DFT results

InAl3Te4 (space group No. 121); HSE06 (remark: doubtful: the cell and its end members may not have kept one structure); ΔH_mix relative to InTe (I4/mcm) and AlTe (I4/mcm): 95.40 meV/atom
AlInTe2 (space group I222); MS0 (remark: doubtful: the cell and its end members may not have kept one structure); ΔH_mix relative to InTe (I4/mcm) and AlTe (I4/mcm): 11.63 meV/atom
In3AlTe4 (space group No. 97); optB86b-vdW (remark: doubtful: it includes the strain energy of another functional's geometry); ΔH_mix relative to InTe (I4/mcm) and AlTe (I4/mcm): 88.52 meV/atom